| crystal | space group | case | method | calculated energy gap [eV] |
|---|---|---|---|---|
| In2AlAs3 | Cmcm | on the lattice of In2AlSb3 | DFT-HSE06 | 0.00 |